Computed values

Task: estimate the binary-encounter-Bethe (BEB) theory on Hartree-Fock orbitals with an ωB97M-V threshold result for gaseous SbH2(NMe2) (name: (dimethylamido)dihydridoantimony) (remark: not checked against measurements).
Answer: ⟨σ_ion v⟩ for Maxwellian electrons at kT_e = 2 eV 6.6e-16 m³/s, ⟨σ_ion v⟩ for Maxwellian electrons at kT_e = 3 eV 4.2e-15 m³/s, ⟨σ_ion v⟩ for Maxwellian electrons at kT_e = 5 eV 2.2e-14 m³/s and ⟨σ_ion v⟩ for Maxwellian electrons at kT_e = 10 eV 1e-13 m³/s